DFT results

Task: estimate the harmonic transition-state theory on optB88-vdW//rev-vdW-DF2 result for Al(CH3)2F* dissociation to Al(CH3)2* + F* at the (110) surface of molybdenum (remark: the same calculation in rev-vdW-DF2 missed its lab check on barriers; a pose with a barely broken bond is lower).
Answer: decadic logarithm of the forward rate coefficient in s⁻¹ at 200 °C 7.4, decadic logarithm of the forward rate coefficient in s⁻¹ at 300 °C 8.4 and decadic logarithm of the forward rate coefficient in s⁻¹ at 400 °C 9.2